Calculated properties

| formula | case | method | remark | core-level Ga 2p3/2 binding energy (from the vacuum level of the adsorbate-free surface, calibrated to one measured line) [eV] |
|---|---|---|---|---|
| clean β-Ga2O3(010) slab | surface Ga atom (bonded to 3 O, and to Cl of the adsorbate; 0.3 Å below the adsorbate-free surface's top heavy atom; one of 5 alike) beside reacted TaCl5 (split into Cl4Ta (on Ga and O) and Cl (on Ga)), adsorbate coverage of 0.73 per nm² | HSE06 ΔSCF on r2SCAN+rVV10 geometries | its lab check passed, but had no case like this; the surface is metastable, as it has a lower form; its calibration, in a metal, may not carry over; other products may be lower | 1123.48 |